DFT results

## Al4HfZrC5 (aluminum hafnium zirconium carbide) [R3m, No. 160], (0001)-plane biaxial strain: -2%
PET-MAD-S 1.6 (machine-learned potential) results
volume per atom: 11.5 Å^3/atom

## CdI2-type tin(IV) selenide, (0001)-plane biaxial strain: +1.2%
GW (G0W0@PBE) results
calculated direct gap E_g,dir: 1.025 eV
experimental value: unstrained SnSe2 (CdI2 type, P-3m1): smallest direct gap = 1.97 eV (single crystal, 77 K, allowed direct transitions, optical absorption edge)

## Pt2Sb2SnTe6 [R3m, No. 160]
rev-vdW-DF2 results
average DOS within approximately ±0.4 eV of the Fermi level: 0.476 states/eV per atom

## Ge2Sb2SeTe4 [Cm, No. 8]
r2SCAN meta-GGA results
a: 13.66 Å
unit-cell parameter b: 5.982 Å
lattice constant c: 9.681 Å
density: 5.787 g/cc
⟨d_NN⟩: 2.758 Å
∠(a, c) of the conventional cell: 134.8 °

## ordered Si0.5Sn0.5 [P6_3/mmc, No. 194]
SevenNet-l3i5 (machine-learned potential) results
Θ_D (elastic): 181.2 K

## Ti-In-Tl-Sn compound Ti12In2TlSn [P-6m2, No. 187]
DFT (PBEsol) results
average DOS within approximately ±0.4 eV of the Fermi level: 1.201 states/eV per atom

## trilithium bismuthide (Li3Bi) [P6_3/mmc, No. 194], +2.4% uniaxial strain parallel to [11-20]
DFT (PBEsol) results
lowest zone-center optical phonon frequency (negative if imaginary): 37.01 cm-1

## K2TaNbO6 (potassium tantalum niobium oxide) [P4/mmm, No. 123], +1.5% uniaxial strain parallel to [100]
PET-OMat-S (machine-learned potential) results
remark: without LO-TO splitting
top zone-centre optical mode: 795 cm-1

## GeHfO8SiTi [Imm2, No. 44]
r2SCAN meta-GGA results
remark: doubtful: it includes the strain energy of another functional's geometry
heat of formation: -2.92 eV atom⁻¹

## Bi2LiPPt4 [P4/mmm, No. 123]
DFT (PBEsol) results
volume per atom: 23.7 Å^3/atom

## CoRhPdSn [F-43m], at 15 GPa
DFT (PBEsol) results
volume per atom: 13.8 Å^3/atom

## Ge3Ir2Pt2Si [Pm, No. 6]
DFT (PBE) results
heat of formation: -0.48 eV atom⁻¹

## S2TaTe2Ti, free-standing 2D crystal, at the lattice parameters of HfTaS2Te2
DFT (PBEsol) results
average DOS within approximately ±0.2 eV of the Fermi level: 0.612 states/eV per atom

## hexagonal LiZnSb [P63mc], at 3 GPa
PBE+D3 results
volume per atom: 19.3 Å^3/atom

## VCrCl6 (vanadium chromium chloride), free-standing 2D crystal, uniaxial strain of +1% in the sheet plane, transverse to the shortest primitive vector, no Poisson relaxation
DFT (PBEsol) results
magnetic moment per atom: 0.62 μB/atom

## AsCu2F [P-4m2, No. 115]
LDA+SOC results
average DOS within approximately ±0.2 eV of the Fermi level: 0.236 states/eV per atom
average band velocity magnitude at E_F: 6.869 10⁵ m/s